Compound, Space group, System, Functional, Lowest optical phonon at the zone centre (negative if imaginary) [cm⁻¹]
ordered Mo0.25W0.75, No. 71, biaxially strained by -2% in the (010) plane, PBEsol, 145.2